Computed values

Task: estimate the r²SCAN with half a core hole result for the mean spectrum of 8 random O atoms in amorphous In-Ga-Zn-O (In:Ga:Zn = 4:1:1) (defect-free, melt-quenched sample 3, broadened by 1 eV, energy scale aligned to the experimental peak of ZnO) (remark: such values missed their lab check; a learned potential made the glass).
Answer: O K-edge absorption onset at a cross section of 0.25 Mb 531.61 eV, E_centroid (O K-edge XAS, 528–548 eV) 538.49 eV, E_peak (O K-edge XAS, peak 1 of 2) 533.8 eV and O K-edge NEXAFS peak energy (2nd peak out of 2) 537.8 eV

Q: What does ωB97M-V/SMD//B3LYP-D4 give for the second transition state in the aqueous cleavage of the Si-F bond of Si(SiH3)3-F (a cluster model of silicon after a halogen's etch) by HO2⁻ (keeping its O-O bond) (3 further explicit waters, etchant at 1 mol/L, associative path; at this point: Si-F breaks)?
A: The Wiberg bond order between the central Si and the leaving F is 0.17, the IAO partial charge of the central Si is 0.57 e and the IAO atomic charge on the departing F atom is -0.65 e.

Task: estimate the rev-vdW-DF2 result for the band of the O-H stretch of OH bonded to two Al (the higher in wavenumber of 2 such; 2 modes per cell) at the reacting site before the step O-H* + O-HfCl3* → (O)2HfCl2* + HCl (earlier: HfCl4 binds at O-H and loses Cl as HCl) on hydroxylated α-Al2O3(0001) surface with 15.3 bridging OH groups per nm² (computational cell 1.4 nm² in area) (remark: such values missed their lab check in r2SCAN+rVV10).
Answer: intensity-weighted mean harmonic frequency 3725 cm^-1

Task: estimate the r²SCAN with HSE06 band edges result for the oxygen interstitial in β-silicon nitride (optimal growth conditions for doping, O at -3.86 eV on a chemical-potential scale where the pure element is 0) (remark: a lower state may be missing; not checked against measurements).
Answer: defect formation energy of the +2 charge state for EF at the valence band edge 5.57 eV, defect formation energy of the +1 charge state for EF at the valence band edge 5.44 eV, defect formation energy of the 0 charge state for EF at the valence band edge 5.55 eV, defect formation energy of the -1 charge state for EF at the valence band edge 7.93 eV, defect formation energy of the -2 charge state for EF at the valence band edge 10.65 eV and defect formation energy at mid-gap 4.89 eV

Q: What does r²SCAN+rVV10 give for HfO2:Lu (18.8 cat%) in the monoclinic P21/c phase with compensating V_O on 4.69% of sites (fully relaxed Hf26Lu6O61 supercell, one special quasi-random structure) (remark: not checked against measurements)?
A: The Hill average of the bulk modulus, KH is 186 GPa and the VRH shear modulus is 91 GPa.

Task: estimate the DFT (PBEsol) result for a single Ru adatom at an A step (with a square microfacet), with Ta in every third site of its edge, of Ru(0001) (remark: the same calculation in r2SCAN+rVV10 missed its lab check on barriers; the added element's arrangement is assumed).
Answer: upper-terrace diffusion barrier (hopping) 0.720 eV, diffusion barrier for hopping along the lower step edge 1.236 eV, E_hop for descent over the step (from the upper edge) 1.179 eV, Ehrlich–Schwoebel barrier for hopping (step-descent saddle energy minus terrace saddle energy) 0.356 eV, interlayer diffusion barrier by the exchange (push-out) mechanism, from the upper step edge 0.540 eV and ES barrier for descent by exchange, E_saddle(step) − E_saddle(terrace) -0.283 eV

Q: What does r2SCAN meta-GGA give for slip by 1/2[1-10] on (110) in Ir (Fm-3m)?
A: The slip vector magnitude is 2.719 angstrom.

Q: What does HSE06 on r²SCAN geometries give for an O atom (bonded to 1 In, 2 Ga and 1 Zn at 1.89 to 2.45 Å) in amorphous InGaZnO4 generated with a cooling rate of 3 K/ps (pristine, quenched model 4) (remark: such values missed their lab check; a learned potential made the glass)?
A: The ¹⁷O quadrupole coupling constant (C_Q) is 3.21 MHz.

Q: What does ωB97M-V//r²SCAN+rVV10 give for tricarbonyl(trimethylenemethane)ruthenium adsorbed on a full inhibitor layer of (dimethylamino)trimethylsilane (bound by SiMe3(NMe2) + H* → SiC3H9* + C2H7N; 2.5 per nm²) on amorphous HfO2 with 6.7 OH per nm² (1.19 nm² cell) (remark: not checked against measurements; one patch of a glass that a learned potential made)?
A: The energy change on adsorption of the intact molecule (negative if bound) is -0.82 eV.

Q: What does r²SCAN-D4//ωB97X-D3(BJ) give for dissociative electron attachment to gas-phase SOF3 yielding F⁻ and SOF2 (remark: not checked against measurements)?
A: The Eth (thermochemical, 0 K) is -1.96 eV.

Task: estimate the transition-state theory on rev-vdW-DF2//r²SCAN+rVV10 result for tricarbonyl(cycloheptatriene)molybdenum adsorbed on Cu2O(100) with 5.6×10¹⁴ cm⁻² bridging OH (copper native oxide model) (1.43 nm² of surface per supercell) (remark: not checked against measurements).
Answer: Arrhenius desorption activation energy of the intact molecule at 250 °C 0.65 eV, log10 k_des (k_des in s⁻¹) for desorption of the intact molecule at 150 °C 10.2, log10 k_des (k_des in s⁻¹) for desorption of the intact molecule at 250 °C 11.7 and log10 k_des (k_des in s⁻¹) for desorption of the intact molecule at 350 °C 12.7

Task: estimate the transition-state theory on r²SCAN+rVV10 result for the reaction O-[C3H9Si]* + Ru(acac)2(CO)2 → O-Ru(acac)(CO)2* + [C3H9Si]acac (Ru(acac)2(CO)2 = bis(acetylacetonato)dicarbonylruthenium) at a full inhibitor layer of (dimethylamino)trimethylsilane (bound by SiMe3(NMe2) + H* → SiC3H9* + C2H7N; 2.8 per nm²), less one molecule per cell, on amorphous SiO2 with 4.1 OH/nm² (in-plane cell area 1.45 nm², pressure of the gas 10 Pa) (remark: not checked against measurements; a higher saddle may lie on the way; crowded by its periodic images; one patch of a glass that a learned potential made; the slab has a lower form; with estimated vibrations).
Answer: log10 of the first-order pre-exponential factor for reaction of the adsorbed species in s⁻¹ at 250 °C 11.0 and base-10 logarithm of the unimolecular rate constant from the adsorbed state in s⁻¹ at 250 °C -18.2

Task: estimate the PBEsol on r²SCAN geometries result for molybdenum diffusion via vacancies in rhodium (Fm-3m) (on the Rh sublattice, in a pair with one Rh vacancy) (remark: the same calculation in r2SCAN missed its lab check on differences between solutes; a lower, disordered structure isn't counted).
Answer: Ea for diffusion, equilibrium cv 4.33 eV and diffusion activation energy at constant vacancy concentration 2.16 eV

Task: estimate the r2SCAN meta-GGA result for wurtzite-type GaN doped with zinc on 2.08% of the cation sites and oxygen on 2.08% of the anion sites (fully relaxed Ga47ZnN47O supercell, one special quasi-random structure) (remark: not checked against measurements).
Answer: cell parameter a 3.185 angstrom and lattice constant c 5.187 angstrom

Q: What does r²SCAN+rVV10 give for a free-standing (011) film of 8 cation layers cut from polar orthorhombic (Pca21) ZrO2 (polar axis c, 1×2 cell, with 3 × (F⁻ added on the positive face and O replaced by F on the negative face) per 76 Å² cell) (remark: not checked against measurements; it may have no barrier to the lower form; only metastable)?
A: The polar displacement at the film centre normalised to bulk, projected on the bulk polarisation direction is 141 %, the magnitude of the in-plane cation–anion polar displacement at the film center is 0.275 angstrom and the out-of-plane cation displacement relative to the anions at the slab centre (towards the positive face) is 0.303 angstrom.

Q: What does HSE06 hybrid DFT give for defect complex of an oxygen vacancy and an added chlorine atom near the a-SiO2/a-InGaZnO4 heterointerface (1.3 Å into the a-InGaZnO4 from interface 1) (remark: one site in one model)?
A: The net spin moment, q = +1 is 0.00 μ_B, the nearest-neighbor distance of the Cl atom, to In, charge state +1 is 2.521 angstrom and the intrinsic atomic orbital charge, Cl atom, q = +1 is -0.28 e.